With SevenNet-0 (machine-learned potential), we obtain for Hf2PbN (space group P63/mmc) a bulk modulus B$_0$ of 145 GPa.
Calculations on Mg5ZnO6 (space group P-3m1) (at 20 GPa) with r²SCAN yield a κ$_l$,avg (300 K) of 33.17 W/m-K, a κ$_{lat}$ ⊥ c at 300 K of 39.36 W/m-K, a c-axis κ$_{lat}$ at 300 K of 20.78 W/m-K and a mean phonon thermal conductivity κ$_{ph}$ at 300 K, excluding phonon-isotope scattering of 37.01 W/m-K.
Calculations on Ru$_5$Pt (space group P$\bar{6}$m2) with MACE-MPA-0 (machine-learned potential) yield a formation enthalpy of 0.03 eV per atom.
With GGA-PBEsol, we obtain for NiAg$_3$ (space group P4/mmm) a theoretical density of 10.57 g cm⁻³, a ⟨d$_{NN}$⟩ of 2.677 angstrom, a lattice constant a of 2.817 angstrom, a c lattice constant of 7.566 angstrom and a first-shell ⟨d⟩ at the Ag site of 2.833 angstrom.
With GGA-PBEsol, we obtain for Mg$_2$HfO$_4$ (space group C2/m) a Debye temperature from elastic constants of 480.6 K.
With GGA-PBEsol, we obtain for CGe$_2$Si$_5$ (space group P3m1) (under +1.5% shear between [11$\bar{2}$0] and [1$\bar{1}$00]) a N(E) within ~0.2 eV of E$_F$ of 0.093 states/eV per atom, a strain energy of 0.658 meV per atom and a shear stress τ of 0.804 GPa.
Calculations on NaIrTe$_2$ (space group P6$_3$/mmc) (ε$_{biax}$ = +1.5% in the (0001) plane) with MS1 yield an atomic volume of 26.2 Å3/atom.
Calculations on ScZr2HgN (space group P4/mmm) with r²SCAN yield a N(E) within ~0.2 eV of E$_F$ of 0.554 states/eV per atom.